Relaxed structures from a DFT study of the reaction B2H6(g) → BH3* + BH3(g) (dissociative adsorption; one BH3 stays on the Ge atom) at the two atoms of one dimer (bare Ge and bare P) on otherwise H-covered Ge(001)-2×1

They can include metastable forms and reference structures, such as a clean host or a free molecule. Learned potentials proposed many of the starting structures, and made any amorphous part.

A slab (B2Ge111H52P, net moment 1 μB), relaxed in r2SCAN+rVV10 with the first 64 atoms held:
166
Lattice="16.001 0 0 0 16.001 0 0 0 27.5" pbc="T T F"
H 2 0.829 6
H 6 0.829 6
H 10.001 0.829 6
H 14.001 0.829 6
H 2 3.171 6
H 6 3.171 6
H 10.001 3.171 6
H 14.001 3.171 6
H 2 4.829 6
H 6 4.829 6
H 10.001 4.829 6
H 14.001 4.829 6
H 2 7.171 6
H 6 7.171 6
H 10.001 7.171 6
H 14.001 7.171 6
H 2 8.83 6
H 6 8.83 6
H 10.001 8.83 6
H 14.001 8.83 6
H 2 11.172 6
H 6 11.172 6
H 10.001 11.172 6
H 14.001 11.172 6
H 2 12.83 6
H 6 12.83 6
H 10.001 12.83 6
H 14.001 12.83 6
H 2 15.172 6
H 6 15.172 6
H 10.001 15.172 6
H 14.001 15.172 6
Ge 2 2 7
Ge 6 2 7
Ge 10.001 2 7
Ge 14.001 2 7
Ge 2 6 7
Ge 6 6 7
Ge 10.001 6 7
Ge 14.001 6 7
Ge 2 10.001 7
Ge 6 10.001 7
Ge 10.001 10.001 7
Ge 14.001 10.001 7
Ge 2 14.001 7
Ge 6 14.001 7
Ge 10.001 14.001 7
Ge 14.001 14.001 7
Ge 0 2 8.414
Ge 4 2 8.414
Ge 8.001 2 8.414
Ge 12.001 2 8.414
Ge 0 6 8.414
Ge 4 6 8.414
Ge 8.001 6 8.414
Ge 12.001 6 8.414
Ge 0 10.001 8.414
Ge 4 10.001 8.414
Ge 8.001 10.001 8.414
Ge 12.001 10.001 8.414
Ge 0 14.001 8.414
Ge 4 14.001 8.414
Ge 8.001 14.001 8.414
Ge 12.001 14.001 8.414
Ge 4.035 0 9.824
Ge 7.974 0 9.826
Ge 12.034 0 9.823
Ge 15.971 0 9.824
Ge 4.033 4.002 9.826
Ge 7.966 4 9.823
Ge 12.033 4 9.82
Ge 15.965 4.003 9.827
Ge 4.03 8 9.823
Ge 7.958 8.001 9.812
Ge 12.033 8 9.819
Ge 15.974 8 9.817
Ge 4.033 11.999 9.825
Ge 7.967 12.001 9.823
Ge 12.036 12.002 9.819
Ge 15.966 11.998 9.826
Ge 1.999 4 11.15
Ge 10.001 3.991 11.143
Ge 9.989 8 11.125
Ge 2 12 11.15
Ge 10.004 12.014 11.14
Ge 2.003 -0.001 11.15
Ge 10.007 0.002 11.155
Ge 1.999 8 11.15
Ge 6.004 0 11.324
Ge 14.001 0 11.322
Ge 6.003 4.004 11.33
Ge 13.993 4.006 11.329
Ge 5.999 8.001 11.32
Ge 14.008 8 11.308
Ge 6.003 11.996 11.33
Ge 13.995 11.994 11.33
Ge 2.003 2 12.512
Ge 10.007 2.002 12.518
Ge 1.998 6 12.514
Ge 9.987 6.007 12.485
Ge 2 10 12.513
Ge 9.993 9.997 12.476
Ge 2.004 13.999 12.514
Ge 10.008 14.002 12.517
Ge 6.006 2.001 12.789
Ge 14 2.002 12.784
Ge 6.004 6.013 12.794
Ge 13.991 6.019 12.787
Ge 6.004 9.989 12.795
Ge 13.993 9.981 12.787
Ge 6.006 14 12.789
Ge 14.001 13.999 12.784
Ge 11.847 9.898 14.048
Ge 0.119 1.999 14.07
Ge 3.884 1.999 14.074
Ge 8.126 2.003 14.078
Ge 11.887 2.027 14.081
Ge 0.11 6 14.069
Ge 3.879 6.001 14.078
Ge 8.134 6.01 14.08
Ge 11.845 6.103 14.05
Ge 0.113 9.998 14.07
Ge 3.879 9.995 14.08
Ge 8.141 9.997 14.067
Ge 0.12 13.999 14.071
Ge 3.885 13.998 14.076
Ge 8.128 14.002 14.076
Ge 11.889 13.976 14.08
Ge 0.752 -0.001 15.332
Ge 3.248 -0.001 15.334
Ge 8.762 0.001 15.335
Ge 11.259 0 15.335
Ge 0.748 4 15.331
Ge 3.244 3.999 15.335
Ge 8.767 4.007 15.329
Ge 11.261 4.064 15.325
Ge 0.736 7.998 15.33
Ge 3.224 7.997 15.334
Ge 8.946 8.007 15.3
Ge 11.263 11.938 15.322
Ge 0.75 11.998 15.332
Ge 3.247 11.997 15.337
Ge 8.77 11.996 15.322
P 11.36 8.002 15.401
H 6.056 9.538 16.326
H 0.216 -0.001 16.773
H 3.782 0.001 16.777
H 11.788 0 16.78
H 0.212 3.999 16.773
H 3.777 4.001 16.778
H 8.228 4.014 16.769
H 11.793 4.057 16.769
H 0.2 7.998 16.771
H 3.727 7.989 16.788
H 11.793 11.945 16.766
H 0.213 11.998 16.774
H 3.781 11.995 16.78
H 8.231 11.987 16.761
H 8.228 15.999 16.778
B 6.267 9.035 17.385
H 6.376 7.856 17.504
H 7.3 9.628 17.945
H 5.366 9.469 18.245
H 6.273 11.25 18.634
B 6.394 10.078 18.787
H 6.601 9.599 19.855

A slab (B2Ge111H52P, net moment 1 μB), relaxed in r2SCAN+rVV10 with the first 64 atoms held:
166
Lattice="16.001 0 0 0 16.001 0 0 0 27.5" pbc="T T F"
H 2 0.829 6
H 6 0.829 6
H 10.001 0.829 6
H 14.001 0.829 6
H 2 3.171 6
H 6 3.171 6
H 10.001 3.171 6
H 14.001 3.171 6
H 2 4.829 6
H 6 4.829 6
H 10.001 4.829 6
H 14.001 4.829 6
H 2 7.171 6
H 6 7.171 6
H 10.001 7.171 6
H 14.001 7.171 6
H 2 8.83 6
H 6 8.83 6
H 10.001 8.83 6
H 14.001 8.83 6
H 2 11.172 6
H 6 11.172 6
H 10.001 11.172 6
H 14.001 11.172 6
H 2 12.83 6
H 6 12.83 6
H 10.001 12.83 6
H 14.001 12.83 6
H 2 15.172 6
H 6 15.172 6
H 10.001 15.172 6
H 14.001 15.172 6
Ge 2 2 7
Ge 6 2 7
Ge 10.001 2 7
Ge 14.001 2 7
Ge 2 6 7
Ge 6 6 7
Ge 10.001 6 7
Ge 14.001 6 7
Ge 2 10.001 7
Ge 6 10.001 7
Ge 10.001 10.001 7
Ge 14.001 10.001 7
Ge 2 14.001 7
Ge 6 14.001 7
Ge 10.001 14.001 7
Ge 14.001 14.001 7
Ge 0 2 8.414
Ge 4 2 8.414
Ge 8.001 2 8.414
Ge 12.001 2 8.414
Ge 0 6 8.414
Ge 4 6 8.414
Ge 8.001 6 8.414
Ge 12.001 6 8.414
Ge 0 10.001 8.414
Ge 4 10.001 8.414
Ge 8.001 10.001 8.414
Ge 12.001 10.001 8.414
Ge 0 14.001 8.414
Ge 4 14.001 8.414
Ge 8.001 14.001 8.414
Ge 12.001 14.001 8.414
Ge 4.034 0 9.823
Ge 7.974 0 9.826
Ge 12.035 0 9.822
Ge 15.97 0 9.823
Ge 4.032 4.002 9.825
Ge 7.966 4 9.823
Ge 12.036 4 9.821
Ge 15.967 4.004 9.828
Ge 4.029 8 9.823
Ge 7.958 8 9.812
Ge 12.035 8 9.819
Ge 15.975 8 9.818
Ge 4.032 11.999 9.825
Ge 7.967 12.002 9.822
Ge 12.036 12.001 9.821
Ge 15.965 11.998 9.827
Ge 2.002 0 11.149
Ge 10.002 3.986 11.141
Ge 9.989 8 11.124
Ge 1.998 12.001 11.149
Ge 10.002 12.014 11.141
Ge 10.008 -0.001 11.154
Ge 2.001 4.003 11.153
Ge 2 8 11.153
Ge 6.004 0 11.323
Ge 14.001 -0.001 11.322
Ge 6.003 4.001 11.328
Ge 13.995 4.009 11.333
Ge 5.998 8 11.319
Ge 14.01 8.001 11.31
Ge 6.003 12.001 11.326
Ge 13.994 11.992 11.333
Ge 2.002 2 12.511
Ge 10.009 1.998 12.517
Ge 2.003 6.002 12.521
Ge 9.994 6.004 12.48
Ge 1.996 10.002 12.512
Ge 9.992 9.996 12.479
Ge 2.002 14.001 12.513
Ge 10.007 14.001 12.518
Ge 6.006 2 12.787
Ge 14.002 2.001 12.784
Ge 6.001 6.009 12.792
Ge 13.997 6.024 12.793
Ge 6.001 9.992 12.786
Ge 13.994 9.978 12.793
Ge 6.005 14.002 12.787
Ge 14.001 13.999 12.785
Ge 0.12 2 14.07
Ge 3.883 2 14.071
Ge 8.127 1.999 14.074
Ge 11.89 2.024 14.08
Ge 0.118 6.006 14.08
Ge 3.885 6.003 14.09
Ge 8.136 5.998 14.068
Ge 11.848 6.104 14.053
Ge 11.845 9.897 14.054
Ge 0.116 9.998 14.077
Ge 3.88 10.002 14.069
Ge 8.132 10.002 14.065
Ge 0.12 14.001 14.071
Ge 3.884 14.002 14.073
Ge 8.126 14.001 14.076
Ge 11.888 13.974 14.082
Ge 0.753 0.001 15.332
Ge 3.249 0.001 15.333
Ge 8.762 0 15.336
Ge 11.258 0 15.336
Ge 0.75 4 15.333
Ge 3.245 3.994 15.339
Ge 8.776 3.999 15.325
Ge 11.267 4.062 15.322
Ge 0.755 8.003 15.342
Ge 3.248 8.011 15.341
Ge 8.932 8.003 15.284
Ge 11.261 11.937 15.325
Ge 0.752 12.001 15.333
Ge 3.248 12.001 15.332
Ge 8.767 11.997 15.326
P 11.347 8 15.406
H 0.217 0 16.774
H 3.784 0.003 16.775
H 8.227 0.001 16.778
H 11.788 0.001 16.781
H 0.215 3.995 16.775
H 3.772 3.976 16.781
H 8.241 4.004 16.764
H 11.792 4.056 16.768
H 0.221 8.004 16.784
H 3.784 8.038 16.78
H 11.789 11.944 16.77
H 0.218 12.002 16.776
H 3.784 11.998 16.774
H 8.222 11.981 16.764
H 6.624 6.355 17.22
H 4.808 6.165 18.126
H 6.924 8.166 18.122
B 5.939 5.81 18.204
B 7.216 7.015 18.194
H 6.23 4.66 18.283
H 8.346 6.655 18.284
H 6.521 6.468 19.175

A slab (B2Ge111H52P, net moment 1 μB), relaxed in r2SCAN+rVV10 with the first 64 atoms held:
166
Lattice="16.001 0 0 0 16.001 0 0 0 27.5" pbc="T T F"
H 2 0.829 6
H 6 0.829 6
H 10.001 0.829 6
H 14.001 0.829 6
H 2 3.171 6
H 6 3.171 6
H 10.001 3.171 6
H 14.001 3.171 6
H 2 4.829 6
H 6 4.829 6
H 10.001 4.829 6
H 14.001 4.829 6
H 2 7.171 6
H 6 7.171 6
H 10.001 7.171 6
H 14.001 7.171 6
H 2 8.83 6
H 6 8.83 6
H 10.001 8.83 6
H 14.001 8.83 6
H 2 11.172 6
H 6 11.172 6
H 10.001 11.172 6
H 14.001 11.172 6
H 2 12.83 6
H 6 12.83 6
H 10.001 12.83 6
H 14.001 12.83 6
H 2 15.172 6
H 6 15.172 6
H 10.001 15.172 6
H 14.001 15.172 6
Ge 2 2 7
Ge 6 2 7
Ge 10.001 2 7
Ge 14.001 2 7
Ge 2 6 7
Ge 6 6 7
Ge 10.001 6 7
Ge 14.001 6 7
Ge 2 10.001 7
Ge 6 10.001 7
Ge 10.001 10.001 7
Ge 14.001 10.001 7
Ge 2 14.001 7
Ge 6 14.001 7
Ge 10.001 14.001 7
Ge 14.001 14.001 7
Ge 0 2 8.414
Ge 4 2 8.414
Ge 8.001 2 8.414
Ge 12.001 2 8.414
Ge 0 6 8.414
Ge 4 6 8.414
Ge 8.001 6 8.414
Ge 12.001 6 8.414
Ge 0 10.001 8.414
Ge 4 10.001 8.414
Ge 8.001 10.001 8.414
Ge 12.001 10.001 8.414
Ge 0 14.001 8.414
Ge 4 14.001 8.414
Ge 8.001 14.001 8.414
Ge 12.001 14.001 8.414
Ge 4.034 0 9.823
Ge 7.974 0 9.826
Ge 12.035 0 9.822
Ge 15.97 0 9.824
Ge 4.032 4.001 9.824
Ge 7.967 3.999 9.822
Ge 12.036 4 9.82
Ge 15.965 4.003 9.827
Ge 4.029 8.001 9.823
Ge 7.959 8.001 9.812
Ge 12.032 8.001 9.82
Ge 15.973 8.001 9.818
Ge 4.033 11.999 9.825
Ge 7.967 12.001 9.823
Ge 12.036 12 9.821
Ge 15.966 11.998 9.827
Ge 2.002 0 11.149
Ge 1.999 4.001 11.149
Ge 10.003 3.987 11.14
Ge 9.988 8.002 11.127
Ge 10.003 12.012 11.142
Ge 10.008 0 11.154
Ge 2 8.002 11.151
Ge 2 11.999 11.151
Ge 6.003 0 11.322
Ge 14.001 0 11.323
Ge 6.003 4.001 11.326
Ge 13.995 4.008 11.333
Ge 5.999 8.002 11.319
Ge 14.008 8.001 11.311
Ge 6.003 11.999 11.327
Ge 13.995 11.992 11.333
Ge 2.002 2 12.512
Ge 10.007 2 12.517
Ge 1.998 6.001 12.512
Ge 9.992 6.004 12.479
Ge 2.001 10.001 12.516
Ge 9.988 9.997 12.485
Ge 2.003 14.001 12.512
Ge 10.009 14.001 12.516
Ge 6.006 2 12.787
Ge 14 2.002 12.785
Ge 6.002 6.009 12.786
Ge 13.994 6.022 12.793
Ge 6.004 9.991 12.791
Ge 13.993 9.979 12.794
Ge 6.005 14.001 12.786
Ge 14 13.998 12.786
Ge 0.12 2.001 14.07
Ge 3.884 2 14.072
Ge 8.126 1.999 14.076
Ge 11.887 2.026 14.082
Ge 0.117 6.005 14.076
Ge 3.881 6.002 14.072
Ge 8.133 5.997 14.065
Ge 11.845 6.103 14.053
Ge 11.843 9.897 14.056
Ge 0.117 9.997 14.076
Ge 3.884 10 14.079
Ge 8.132 9.997 14.078
Ge 0.119 14 14.07
Ge 3.884 14 14.072
Ge 8.127 14 14.07
Ge 11.886 13.972 14.083
Ge 0.753 0 15.331
Ge 3.249 0 15.332
Ge 11.256 -0.001 15.335
Ge 0.752 4.001 15.332
Ge 3.248 4.001 15.332
Ge 8.767 4.003 15.327
Ge 11.26 4.063 15.326
Ge 0.755 8.001 15.34
Ge 3.249 7.999 15.337
Ge 8.939 7.991 15.286
Ge 11.256 11.937 15.33
Ge 0.751 12.001 15.332
Ge 3.247 12.002 15.337
Ge 8.762 12.001 15.329
Ge 8.76 15.998 15.333
P 11.35 7.999 15.406
H 0.217 0 16.773
H 3.784 0.001 16.774
H 11.784 0 16.78
H 0.218 3.998 16.774
H 3.783 4.004 16.774
H 8.222 4.018 16.764
H 11.789 4.056 16.77
H 0.22 7.999 16.781
H 3.786 7.993 16.777
H 11.787 11.947 16.774
H 0.215 12.003 16.774
H 3.776 12.008 16.78
H 8.212 12.012 16.763
H 8.224 15.996 16.775
H 6.985 8.84 17.437
H 5.912 10.512 17.865
H 8.728 9.769 17.991
B 6.214 9.45 18.309
B 7.908 8.992 18.364
H 5.398 8.68 18.701
H 8.205 7.93 18.806
H 7.122 9.61 19.235

A slab (Ge111H46P, net moment 1 μB), relaxed in r2SCAN+rVV10 with the first 64 atoms held:
158
Lattice="16.001 0 0 0 16.001 0 0 0 27.5" pbc="T T F"
H 2 0.829 6
H 6 0.829 6
H 10.001 0.829 6
H 14.001 0.829 6
H 2 3.171 6
H 6 3.171 6
H 10.001 3.171 6
H 14.001 3.171 6
H 2 4.829 6
H 6 4.829 6
H 10.001 4.829 6
H 14.001 4.829 6
H 2 7.171 6
H 6 7.171 6
H 10.001 7.171 6
H 14.001 7.171 6
H 2 8.83 6
H 6 8.83 6
H 10.001 8.83 6
H 14.001 8.83 6
H 2 11.172 6
H 6 11.172 6
H 10.001 11.172 6
H 14.001 11.172 6
H 2 12.83 6
H 6 12.83 6
H 10.001 12.83 6
H 14.001 12.83 6
H 2 15.172 6
H 6 15.172 6
H 10.001 15.172 6
H 14.001 15.172 6
Ge 2 2 7
Ge 6 2 7
Ge 10.001 2 7
Ge 14.001 2 7
Ge 2 6 7
Ge 6 6 7
Ge 10.001 6 7
Ge 14.001 6 7
Ge 2 10.001 7
Ge 6 10.001 7
Ge 10.001 10.001 7
Ge 14.001 10.001 7
Ge 2 14.001 7
Ge 6 14.001 7
Ge 10.001 14.001 7
Ge 14.001 14.001 7
Ge 0 2 8.414
Ge 4 2 8.414
Ge 8.001 2 8.414
Ge 12.001 2 8.414
Ge 0 6 8.414
Ge 4 6 8.414
Ge 8.001 6 8.414
Ge 12.001 6 8.414
Ge 0 10.001 8.414
Ge 4 10.001 8.414
Ge 8.001 10.001 8.414
Ge 12.001 10.001 8.414
Ge 0 14.001 8.414
Ge 4 14.001 8.414
Ge 8.001 14.001 8.414
Ge 12.001 14.001 8.414
Ge 4.034 0 9.824
Ge 7.974 0 9.826
Ge 12.035 0 9.823
Ge 15.971 0 9.824
Ge 4.032 4.002 9.825
Ge 7.967 4 9.822
Ge 12.036 4 9.821
Ge 15.966 4.003 9.827
Ge 4.029 8 9.822
Ge 7.959 8.001 9.812
Ge 12.035 8 9.819
Ge 15.974 8.001 9.817
Ge 4.032 11.999 9.825
Ge 7.967 12.002 9.822
Ge 12.036 12 9.821
Ge 15.966 11.998 9.827
Ge 2.002 0 11.15
Ge 10.002 3.988 11.141
Ge 9.989 8 11.124
Ge 10.002 12.013 11.141
Ge 10.007 0 11.154
Ge 1.999 4.001 11.151
Ge 1.999 8.001 11.151
Ge 1.999 12 11.151
Ge 6.004 0 11.322
Ge 14.001 0 11.323
Ge 6.004 4.001 11.327
Ge 13.995 4.009 11.333
Ge 5.999 8.001 11.318
Ge 14.01 8 11.31
Ge 6.004 12 11.327
Ge 13.995 11.992 11.333
Ge 2.003 2 12.513
Ge 10.008 2 12.517
Ge 1.998 6.001 12.515
Ge 9.992 6.005 12.48
Ge 1.999 10 12.515
Ge 9.992 9.996 12.48
Ge 2.003 14.001 12.513
Ge 10.008 14.002 12.517
Ge 6.005 2 12.787
Ge 14.002 2.002 12.786
Ge 6.003 6.01 12.788
Ge 13.996 6.023 12.794
Ge 6.003 9.991 12.788
Ge 13.996 9.978 12.793
Ge 6.005 14.001 12.787
Ge 14.002 13.999 12.786
Ge 0.12 2.001 14.072
Ge 3.884 2 14.074
Ge 8.126 1.999 14.075
Ge 11.888 2.026 14.081
Ge 0.118 6.005 14.078
Ge 3.882 6.002 14.075
Ge 8.134 6.002 14.069
Ge 11.845 6.104 14.053
Ge 11.845 9.897 14.053
Ge 0.118 9.996 14.078
Ge 3.882 9.999 14.075
Ge 8.135 9.999 14.069
Ge 0.12 14.001 14.072
Ge 3.884 14.001 14.074
Ge 8.126 14.002 14.075
Ge 11.888 13.975 14.081
Ge 0.753 0 15.333
Ge 3.249 0 15.334
Ge 8.762 0 15.335
Ge 11.258 0 15.335
Ge 0.752 4.001 15.334
Ge 3.248 4 15.334
Ge 8.768 4.003 15.325
Ge 11.261 4.063 15.324
Ge 0.757 8.001 15.343
Ge 3.251 8.001 15.338
Ge 8.932 8.001 15.293
Ge 11.261 11.938 15.324
Ge 0.752 12 15.334
Ge 3.248 12.001 15.334
Ge 8.768 11.998 15.325
P 11.35 8.001 15.405
H 0.217 -0.001 16.775
H 3.784 0.001 16.777
H 8.226 -0.001 16.777
H 11.787 0.001 16.78
H 0.218 3.998 16.777
H 3.783 4.002 16.776
H 8.223 4.014 16.763
H 11.79 4.056 16.769
H 0.222 8 16.785
H 3.791 8.001 16.778
H 11.79 11.946 16.769
H 0.218 12.002 16.777
H 3.783 12 16.776
H 8.224 11.985 16.763

A slab (BGe111H49P, net moment 1 μB), relaxed in r2SCAN+rVV10 with the first 64 atoms held:
162
Lattice="16.001 0 0 0 16.001 0 0 0 27.5" pbc="T T F"
H 2 0.829 6
H 6 0.829 6
H 10.001 0.829 6
H 14.001 0.829 6
H 2 3.171 6
H 6 3.171 6
H 10.001 3.171 6
H 14.001 3.171 6
H 2 4.829 6
H 6 4.829 6
H 10.001 4.829 6
H 14.001 4.829 6
H 2 7.171 6
H 6 7.171 6
H 10.001 7.171 6
H 14.001 7.171 6
H 2 8.83 6
H 6 8.83 6
H 10.001 8.83 6
H 14.001 8.83 6
H 2 11.172 6
H 6 11.172 6
H 10.001 11.172 6
H 14.001 11.172 6
H 2 12.83 6
H 6 12.83 6
H 10.001 12.83 6
H 14.001 12.83 6
H 2 15.172 6
H 6 15.172 6
H 10.001 15.172 6
H 14.001 15.172 6
Ge 2 2 7
Ge 6 2 7
Ge 10.001 2 7
Ge 14.001 2 7
Ge 2 6 7
Ge 6 6 7
Ge 10.001 6 7
Ge 14.001 6 7
Ge 2 10.001 7
Ge 6 10.001 7
Ge 10.001 10.001 7
Ge 14.001 10.001 7
Ge 2 14.001 7
Ge 6 14.001 7
Ge 10.001 14.001 7
Ge 14.001 14.001 7
Ge 0 2 8.414
Ge 4 2 8.414
Ge 8.001 2 8.414
Ge 12.001 2 8.414
Ge 0 6 8.414
Ge 4 6 8.414
Ge 8.001 6 8.414
Ge 12.001 6 8.414
Ge 0 10.001 8.414
Ge 4 10.001 8.414
Ge 8.001 10.001 8.414
Ge 12.001 10.001 8.414
Ge 0 14.001 8.414
Ge 4 14.001 8.414
Ge 8.001 14.001 8.414
Ge 12.001 14.001 8.414
Ge 4.034 0 9.824
Ge 7.973 0 9.827
Ge 12.034 0 9.824
Ge 15.97 0 9.824
Ge 4.031 4.002 9.825
Ge 7.965 3.999 9.821
Ge 12.037 4.001 9.822
Ge 15.969 4.002 9.825
Ge 4.028 8 9.823
Ge 7.957 8.001 9.813
Ge 12.036 8 9.818
Ge 15.977 8.001 9.817
Ge 4.031 11.999 9.825
Ge 7.965 12.002 9.821
Ge 12.037 12 9.822
Ge 15.969 11.999 9.825
Ge 10 3.986 11.139
Ge 9.99 8 11.122
Ge 10 12.015 11.139
Ge 2.002 0 11.15
Ge 10.007 0 11.155
Ge 1.999 4.002 11.153
Ge 2 8 11.154
Ge 1.999 11.999 11.153
Ge 6.003 0 11.324
Ge 14.001 0 11.324
Ge 6.002 4 11.327
Ge 14 4.005 11.329
Ge 5.997 8 11.321
Ge 14.011 8 11.309
Ge 6.002 12.001 11.327
Ge 14 11.996 11.329
Ge 2.002 2 12.514
Ge 10.007 2 12.519
Ge 1.996 6.001 12.518
Ge 9.99 6.004 12.478
Ge 1.996 10 12.518
Ge 9.991 9.997 12.478
Ge 2.002 14.001 12.513
Ge 10.007 14.001 12.519
Ge 6.004 2 12.789
Ge 14.002 2.002 12.787
Ge 5.997 6.007 12.789
Ge 14.011 6.018 12.785
Ge 5.997 9.994 12.789
Ge 14.012 9.983 12.785
Ge 6.004 14.001 12.789
Ge 14.002 13.999 12.787
Ge 11.861 6.055 14.03
Ge 11.861 9.946 14.03
Ge 0.121 2.001 14.073
Ge 3.883 2.001 14.075
Ge 8.126 2 14.078
Ge 11.888 2.027 14.082
Ge 0.12 6.007 14.088
Ge 3.879 6.002 14.077
Ge 8.128 5.997 14.067
Ge 0.12 9.994 14.088
Ge 3.879 9.999 14.077
Ge 8.129 10.005 14.066
Ge 0.121 14 14.073
Ge 3.883 14 14.075
Ge 8.126 14.001 14.078
Ge 11.888 13.974 14.082
Ge 0.752 0 15.334
Ge 3.248 0 15.335
Ge 8.763 0 15.337
Ge 11.259 0 15.335
Ge 0.75 4 15.339
Ge 3.246 4 15.336
Ge 8.766 4.004 15.332
Ge 11.259 4.053 15.343
Ge 3.246 8.001 15.341
Ge 8.879 8.001 15.303
P 11.309 8 15.269
Ge 11.259 11.948 15.343
Ge 0.75 12.001 15.339
Ge 3.246 12.001 15.336
Ge 8.766 11.997 15.332
Ge 0.752 8.001 15.358
H 0.216 -0.001 16.775
H 3.784 0.001 16.776
H 8.228 -0.001 16.779
H 11.789 0.001 16.779
H 0.216 3.995 16.78
H 3.784 4.001 16.777
H 8.217 4.019 16.767
H 11.802 4.051 16.777
H 0.226 8 16.799
H 3.798 8.001 16.776
H 13.317 7.996 16.777
H 0.216 12.005 16.78
H 3.785 12.001 16.777
H 8.217 11.98 16.767
H 11.802 11.951 16.777
B 12.129 7.998 17.041
H 11.748 6.98 17.573
H 11.751 9.015 17.576

A slab (BGe111H49P, net moment 1 μB), relaxed in r2SCAN+rVV10 with the first 64 atoms held:
162
Lattice="16.001 0 0 0 16.001 0 0 0 27.5" pbc="T T F"
H 2 0.829 6
H 6 0.829 6
H 10.001 0.829 6
H 14.001 0.829 6
H 2 3.171 6
H 6 3.171 6
H 10.001 3.171 6
H 14.001 3.171 6
H 2 4.829 6
H 6 4.829 6
H 10.001 4.829 6
H 14.001 4.829 6
H 2 7.171 6
H 6 7.171 6
H 10.001 7.171 6
H 14.001 7.171 6
H 2 8.83 6
H 6 8.83 6
H 10.001 8.83 6
H 14.001 8.83 6
H 2 11.172 6
H 6 11.172 6
H 10.001 11.172 6
H 14.001 11.172 6
H 2 12.83 6
H 6 12.83 6
H 10.001 12.83 6
H 14.001 12.83 6
H 2 15.172 6
H 6 15.172 6
H 10.001 15.172 6
H 14.001 15.172 6
Ge 2 2 7
Ge 6 2 7
Ge 10.001 2 7
Ge 14.001 2 7
Ge 2 6 7
Ge 6 6 7
Ge 10.001 6 7
Ge 14.001 6 7
Ge 2 10.001 7
Ge 6 10.001 7
Ge 10.001 10.001 7
Ge 14.001 10.001 7
Ge 2 14.001 7
Ge 6 14.001 7
Ge 10.001 14.001 7
Ge 14.001 14.001 7
Ge 0 2 8.414
Ge 4 2 8.414
Ge 8.001 2 8.414
Ge 12.001 2 8.414
Ge 0 6 8.414
Ge 4 6 8.414
Ge 8.001 6 8.414
Ge 12.001 6 8.414
Ge 0 10.001 8.414
Ge 4 10.001 8.414
Ge 8.001 10.001 8.414
Ge 12.001 10.001 8.414
Ge 0 14.001 8.414
Ge 4 14.001 8.414
Ge 8.001 14.001 8.414
Ge 12.001 14.001 8.414
Ge 4.034 0 9.824
Ge 7.974 0 9.827
Ge 12.035 0 9.824
Ge 15.971 0 9.824
Ge 4.03 4.002 9.825
Ge 7.965 4 9.821
Ge 12.039 4.001 9.821
Ge 15.965 4.004 9.828
Ge 4.028 8 9.823
Ge 7.957 8.001 9.811
Ge 12.039 8 9.818
Ge 15.975 8.001 9.818
Ge 4.031 11.999 9.825
Ge 7.965 12.002 9.822
Ge 12.039 12 9.822
Ge 15.966 11.998 9.828
Ge 10.001 3.982 11.136
Ge 9.99 8.001 11.118
Ge 10.002 12.019 11.136
Ge 2.002 0 11.15
Ge 10.008 0 11.155
Ge 1.999 4.002 11.153
Ge 2 8.001 11.153
Ge 1.999 11.999 11.152
Ge 6.004 0 11.323
Ge 14.002 0 11.325
Ge 6.002 3.999 11.326
Ge 13.995 4.01 11.337
Ge 5.998 8.001 11.318
Ge 14.012 8 11.313
Ge 6.002 12.002 11.326
Ge 13.996 11.991 11.337
Ge 2.003 2 12.513
Ge 10.009 2 12.52
Ge 2.001 6.002 12.517
Ge 10.002 6.003 12.469
Ge 2.002 10 12.517
Ge 10.001 9.999 12.469
Ge 2.003 14.001 12.513
Ge 10.009 14.001 12.52
Ge 6.006 2 12.789
Ge 14.002 2.002 12.788
Ge 6 6.009 12.787
Ge 13.997 6.024 12.799
Ge 6.002 9.992 12.788
Ge 13.998 9.977 12.798
Ge 6.006 14.001 12.789
Ge 14.002 13.998 12.788
Ge 0.122 2.001 14.073
Ge 3.884 2.001 14.075
Ge 8.127 2 14.077
Ge 11.888 2.028 14.084
Ge 0.121 6.007 14.081
Ge 3.883 6.003 14.08
Ge 8.136 5.981 14.052
Ge 11.844 6.104 14.054
Ge 11.845 9.897 14.053
Ge 0.121 9.995 14.081
Ge 3.884 9.997 14.08
Ge 8.138 10.015 14.053
Ge 0.122 14 14.073
Ge 3.885 14 14.074
Ge 8.127 13.999 14.077
Ge 11.889 13.973 14.084
Ge 8.932 7.999 15.233
Ge 0.755 0 15.334
Ge 3.25 0 15.335
Ge 8.761 -0.001 15.336
Ge 11.257 0 15.337
Ge 0.754 4.001 15.336
Ge 3.251 4 15.337
Ge 8.767 4.003 15.331
Ge 11.259 4.066 15.33
Ge 0.763 8.001 15.346
Ge 3.257 8.001 15.348
Ge 11.261 11.935 15.329
Ge 0.755 12 15.335
Ge 3.251 12.001 15.337
Ge 8.768 11.996 15.33
P 11.338 8.001 15.401
H 0.218 -0.001 16.775
H 3.786 0.001 16.776
H 8.226 -0.001 16.778
H 11.787 0.001 16.781
H 0.219 3.997 16.777
H 3.787 4 16.778
H 8.206 4.025 16.76
H 11.791 4.061 16.773
H 0.222 8 16.785
H 3.797 8.001 16.785
H 11.792 11.941 16.772
H 0.219 12.002 16.777
H 3.787 12.002 16.778
H 8.209 11.971 16.759
H 6.842 7.968 16.981
B 8.013 7.967 17.255
H 8.521 6.93 17.596
H 8.52 9.007 17.597
